Calculated properties

DFT-r2SCAN gives Ge at the Σ13 (320)[001] symmetric tilt grain boundary in fcc Cu (most stable site, one solute atom per 0.69 nm²) a distance from the Ge solute to the nearest Cu atom of 2.28 Å, a Ge solute charge from Bader analysis of -0.03 e and a Voronoi atomic volume of segregated Ge of 11.7 Å^3.